formula  space group  functional  result
tetragonal V4Ir5Ga  P4/mmm  r2SCAN  C11 510 GPa; C12 92.6 GPa; C13 201 GPa; C33 406 GPa; C44 148 GPa; C66 84.4 GPa
monoclinic Cu3Ag  C2/m  r2SCAN  C11 171 GPa; C12 124 GPa; C13 116 GPa; C22 218 GPa; C23 98.0 GPa; C33 191 GPa